Task: estimate the HSE06 result for Pb2ZnTeO6 [Fm-3m].
Answer: theoretical minimum direct band gap 3.13 eV

Q: What does HSE06 give for Ge(NH2)2 [Pbcn]?
A: The theoretical minimum direct band gap is 1.92 eV.

Task: estimate the HSE06 result for LiBa2CuAs2 [P-6m2].
Answer: theoretical minimum direct band gap 0.95 eV

Q: What does HSE06 give for KMoO3F [P2_1/m]?
A: The theoretical minimum direct band gap is 4.93 eV, the density ρ is 3.44 g cm⁻³ and the ΔE vs. competing phases is 4 meV atom⁻¹.

Q: What does HSE06 give for TiGe2N4 [R-3]?
A: The theoretical minimum direct band gap is 3.42 eV.

Q: What does HSE06 give for IrSbSe [Pca21]?
A: The theoretical minimum direct band gap is 1.99 eV.

Q: What does r²SCAN give for LiPS4 [C2/m]?
A: The theoretical minimum direct band gap is 2.96 eV.

Q: What does HSE06+D3 give for Pb2InBr5 [I4/mcm]?
A: The theoretical minimum direct band gap is 3.47 eV, the density ρ is 6.30 g cm⁻³ and the ΔE vs. competing phases is 5 meV atom⁻¹.

Task: estimate the HSE06 result for anhydrous sodium sulfate (Na2SO4) [C2].
Answer: theoretical minimum direct band gap 6.95 eV and density ρ 2.41 g cm⁻³
In experiments on Na2SO4 (Fddd), the density is 2.68 g/cm³ (anhydrous).

Q: What does HSE06 give for CuBe2GaS4 [I-4]?
A: The theoretical minimum direct band gap is 3.38 eV.

Q: What does HSE06 give for thallium metavanadate (TlVO3) [Pbcm]?
A: The theoretical minimum direct band gap is 4.08 eV.

Task: estimate the HSE06 result for K3GaP2 [Ibam].
Answer: theoretical minimum direct band gap 1.58 eV